Calculated properties

| Crystal | Space group | Method | Result |
|---|---|---|---|
| ZrBiO4 | Cmmm | DFT-r2SCAN | volume per atom 14 Å^3/atom |
| Cu2Rh3La | P6/mmm | DFT-r2SCAN | formation energy per atom -0.4 eV per atom |